Simulation summary

a collision-limit estimate on ωB97M-V//PBE0-D3(BJ) run on gas-phase reaction Si(iPr)Cl3 → SiCl3 + iPr (remark: not checked against measurements) finished: log10 of the upper-bound first-order rate constant (s⁻¹) in the high-pressure limit at 200 °C = -21.0, log10 of the upper-bound first-order rate constant (s⁻¹) in the high-pressure limit at 300 °C = -13.8, log10 of the upper-bound first-order rate constant (s⁻¹) in the high-pressure limit at 400 °C = -8.8
a collision-limit estimate on ωB97M(2)//PBE0-D3(BJ) run on the gas-phase reaction ScCl3(NHMe2) → ScCl3 + HNMe2 (remark: not checked against measurements) finished: log10 of the upper-bound first-order rate constant (s⁻¹) in the high-pressure limit at 200 °C = -1.6, log10 of the upper-bound first-order rate constant (s⁻¹) in the high-pressure limit at 300 °C = 1.9, log10 of the upper-bound first-order rate constant (s⁻¹) in the high-pressure limit at 400 °C = 4.3
a collision-limit estimate on CCSD(T)//PBE0-D3(BJ) run on gas-phase reaction [InH2(NEt2)]2 → 2 InH2(NEt2) (remark: not checked against measurements) finished: log10 of the upper-bound first-order rate constant (s⁻¹) in the high-pressure limit at 200 °C = -2.0, log10 of the upper-bound first-order rate constant (s⁻¹) in the high-pressure limit at 300 °C = 2.0, log10 of the upper-bound first-order rate constant (s⁻¹) in the high-pressure limit at 400 °C = 4.8
a collision-limit estimate on PBE0-D3(BJ) run on gas-phase reaction IrCl(cod) → Ir(cod) + Cl, cod: 1,5-cyclooctadiene (remark: not checked against measurements) finished: log10 of the upper-bound first-order rate constant (s⁻¹) in the high-pressure limit at 200 °C = -32.8, log10 of the upper-bound first-order rate constant (s⁻¹) in the high-pressure limit at 300 °C = -24.1, log10 of the upper-bound first-order rate constant (s⁻¹) in the high-pressure limit at 400 °C = -18.0
a collision-limit estimate on ωB97M(2)//PBE0-D3(BJ) run on the gas-phase reaction PbF2 → PbF + F (remark: not checked against measurements; spin-orbit coupling is treated only roughly) finished: log10 of the upper-bound first-order rate constant (s⁻¹) in the high-pressure limit at 200 °C = -31.4, log10 of the upper-bound first-order rate constant (s⁻¹) in the high-pressure limit at 300 °C = -23.1, log10 of the upper-bound first-order rate constant (s⁻¹) in the high-pressure limit at 400 °C = -17.3
a collision-limit estimate on ωB97M-V//PBE0-D3(BJ) run on gas-phase reaction AlCl2(Me-amd) → AlCl(Me-amd) + Cl, Me-amd: N,N'-dimethylacetamidinato (remark: not checked against measurements; a structure keeps a stray imaginary mode) finished: log10 of the upper-bound first-order rate constant (s⁻¹) in the high-pressure limit at 200 °C = -41.6, log10 of the upper-bound first-order rate constant (s⁻¹) in the high-pressure limit at 300 °C = -31.4, log10 of the upper-bound first-order rate constant (s⁻¹) in the high-pressure limit at 400 °C = -24.2
a collision-limit estimate on r2SCAN-D4//PBE0-D3(BJ) run on gas-phase reaction SnF2(OH)2 → SnF(OH)2 + F (remark: not checked against measurements) finished: log10 of the upper-bound first-order rate constant (s⁻¹) in the high-pressure limit at 200 °C = -32.6, log10 of the upper-bound first-order rate constant (s⁻¹) in the high-pressure limit at 300 °C = -24.0, log10 of the upper-bound first-order rate constant (s⁻¹) in the high-pressure limit at 400 °C = -17.9
a collision-limit estimate on ωB97M-V//PBE0-D3(BJ) run on the gas-phase reaction Zr(NMe2)2(OH)2 → Zr(NMe2)2(OH) + OH (remark: not checked against measurements) finished: log10 of the upper-bound first-order rate constant (s⁻¹) in the high-pressure limit at 200 °C = -41.0, log10 of the upper-bound first-order rate constant (s⁻¹) in the high-pressure limit at 300 °C = -30.9, log10 of the upper-bound first-order rate constant (s⁻¹) in the high-pressure limit at 400 °C = -23.8
a collision-limit estimate on ωB97M(2)//PBE0-D3(BJ) run on the gas-phase reaction ReCp(CO)2(NH3) → ReCp(CO)(NH3) + CO (remark: not checked against measurements) finished: log10 of the upper-bound first-order rate constant (s⁻¹) in the high-pressure limit at 200 °C = -11.1, log10 of the upper-bound first-order rate constant (s⁻¹) in the high-pressure limit at 300 °C = -5.9, log10 of the upper-bound first-order rate constant (s⁻¹) in the high-pressure limit at 400 °C = -2.4
a collision-limit estimate on PBE0-D3(BJ) run on gas-phase reaction RuCpH(CO)2 → RuCp(CO)2 + H (remark: not checked against measurements) finished: log10 of the upper-bound first-order rate constant (s⁻¹) in the high-pressure limit at 200 °C = -16.6, log10 of the upper-bound first-order rate constant (s⁻¹) in the high-pressure limit at 300 °C = -10.8, log10 of the upper-bound first-order rate constant (s⁻¹) in the high-pressure limit at 400 °C = -6.7
a collision-limit estimate on ωB97M(2)//PBE0-D3(BJ) run on the gas-phase reaction GaCpCl2 → GaCpCl + Cl (remark: not checked against measurements) finished: log10 of the upper-bound first-order rate constant (s⁻¹) in the high-pressure limit at 200 °C = -27.2, log10 of the upper-bound first-order rate constant (s⁻¹) in the high-pressure limit at 300 °C = -19.4, log10 of the upper-bound first-order rate constant (s⁻¹) in the high-pressure limit at 400 °C = -14.0
a collision-limit estimate on r2SCAN-D4//PBE0-D3(BJ) run on gas-phase reaction Sc(SMe)3 → Sc(SMe)2 + SMe (remark: not checked against measurements) finished: log10 of the upper-bound first-order rate constant (s⁻¹) in the high-pressure limit at 200 °C = -21.7, log10 of the upper-bound first-order rate constant (s⁻¹) in the high-pressure limit at 300 °C = -14.7, log10 of the upper-bound first-order rate constant (s⁻¹) in the high-pressure limit at 400 °C = -9.7
a collision-limit estimate on PBE0-D3(BJ) run on gas-phase reaction ZnHCl → ZnCl + H (remark: not checked against measurements) finished: log10 of the upper-bound first-order rate constant (s⁻¹) in the high-pressure limit at 200 °C = -18.7, log10 of the upper-bound first-order rate constant (s⁻¹) in the high-pressure limit at 300 °C = -12.5, log10 of the upper-bound first-order rate constant (s⁻¹) in the high-pressure limit at 400 °C = -8.2
a collision-limit estimate on ωB97M(2)//PBE0-D3(BJ) run on gas-phase reaction RhCp(CO)(NCMe) → RhCp(NCMe) + CO, NCMe: acetonitrile (remark: not checked against measurements) finished: log10 of the upper-bound first-order rate constant (s⁻¹) in the high-pressure limit at 200 °C = -6.8, log10 of the upper-bound first-order rate constant (s⁻¹) in the high-pressure limit at 300 °C = -2.4, log10 of the upper-bound first-order rate constant (s⁻¹) in the high-pressure limit at 400 °C = 0.7
a collision-limit estimate on ωB97M-V//PBE0-D3(BJ) run on the gas-phase reaction MnCp2 → MnCp + Cp (remark: not checked against measurements; a ground state's spin is unsure) finished: log10 of the upper-bound first-order rate constant (s⁻¹) in the high-pressure limit at 200 °C = -15.7, log10 of the upper-bound first-order rate constant (s⁻¹) in the high-pressure limit at 300 °C = -9.7, log10 of the upper-bound first-order rate constant (s⁻¹) in the high-pressure limit at 400 °C = -5.5
a collision-limit estimate on ωB97M(2)//PBE0-D3(BJ) run on gas-phase reaction IrCp(CO)(PMe3) → IrCp(CO) + PMe3 (remark: not checked against measurements; a ground state's spin is unsure) finished: log10 of the upper-bound first-order rate constant (s⁻¹) in the high-pressure limit at 200 °C = -16.3, log10 of the upper-bound first-order rate constant (s⁻¹) in the high-pressure limit at 300 °C = -10.1, log10 of the upper-bound first-order rate constant (s⁻¹) in the high-pressure limit at 400 °C = -5.7
a collision-limit estimate on ωB97M-V//PBE0-D3(BJ) run on gas-phase reaction Cu(OtBu) → Cu + OtBu (remark: not checked against measurements) finished: log10 of the upper-bound first-order rate constant (s⁻¹) in the high-pressure limit at 200 °C = -12.1, log10 of the upper-bound first-order rate constant (s⁻¹) in the high-pressure limit at 300 °C = -7.1, log10 of the upper-bound first-order rate constant (s⁻¹) in the high-pressure limit at 400 °C = -3.6
a collision-limit estimate on PBE0-D3(BJ) run on gas-phase reaction [Lu(OH)3]2 → 2 Lu(OH)3 (remark: not checked against measurements) finished: log10 of the upper-bound first-order rate constant (s⁻¹) in the high-pressure limit at 200 °C = -12.8, log10 of the upper-bound first-order rate constant (s⁻¹) in the high-pressure limit at 300 °C = -7.3, log10 of the upper-bound first-order rate constant (s⁻¹) in the high-pressure limit at 400 °C = -3.5
a collision-limit estimate on r2SCAN-D4//PBE0-D3(BJ) run on gas-phase reaction Fe(CO)4(py) → Fe(CO)3(py) + CO, py: pyridine (remark: not checked against measurements; a ground state's spin is unsure) finished: log10 of the upper-bound first-order rate constant (s⁻¹) in the high-pressure limit at 200 °C = 4.1, log10 of the upper-bound first-order rate constant (s⁻¹) in the high-pressure limit at 300 °C = 6.9, log10 of the upper-bound first-order rate constant (s⁻¹) in the high-pressure limit at 400 °C = 8.8
a collision-limit estimate on PBE0-D3(BJ) run on gas-phase reaction BH2(NHtBu) → BH2 + NHtBu (remark: not checked against measurements) finished: log10 of the upper-bound first-order rate constant (s⁻¹) in the high-pressure limit at 200 °C = -42.5, log10 of the upper-bound first-order rate constant (s⁻¹) in the high-pressure limit at 300 °C = -31.6, log10 of the upper-bound first-order rate constant (s⁻¹) in the high-pressure limit at 400 °C = -24.0
a collision-limit estimate on CCSD(T)//PBE0-D3(BJ) run on the gas-phase reaction ZrMe(NMe2)3 → Zr(NMe2)3 + Me (remark: not checked against measurements) finished: log10 of the upper-bound first-order rate constant (s⁻¹) in the high-pressure limit at 200 °C = -15.8, log10 of the upper-bound first-order rate constant (s⁻¹) in the high-pressure limit at 300 °C = -9.9, log10 of the upper-bound first-order rate constant (s⁻¹) in the high-pressure limit at 400 °C = -5.8
a collision-limit estimate on ωB97M-V//PBE0-D3(BJ) run on the gas-phase reaction Ru(EtCp)Et(CO)2 → Ru(EtCp)(CO)2 + Et (remark: not checked against measurements) finished: log10 of the upper-bound first-order rate constant (s⁻¹) in the high-pressure limit at 200 °C = -3.4, log10 of the upper-bound first-order rate constant (s⁻¹) in the high-pressure limit at 300 °C = 0.7, log10 of the upper-bound first-order rate constant (s⁻¹) in the high-pressure limit at 400 °C = 3.7
a collision-limit estimate on PBE0-D3(BJ) run on gas-phase reaction Ti(OMe)4(NH3) → Ti(OMe)4 + NH3 (remark: not checked against measurements) finished: log10 of the upper-bound first-order rate constant (s⁻¹) in the high-pressure limit at 200 °C = 12.7
a collision-limit estimate on ωB97M(2)//PBE0-D3(BJ) run on the gas-phase reaction SnH → Sn + H (remark: not checked against measurements; spin-orbit coupling is treated only roughly) finished: log10 of the upper-bound first-order rate constant (s⁻¹) in the high-pressure limit at 200 °C = -11.5, log10 of the upper-bound first-order rate constant (s⁻¹) in the high-pressure limit at 300 °C = -7.0, log10 of the upper-bound first-order rate constant (s⁻¹) in the high-pressure limit at 400 °C = -3.8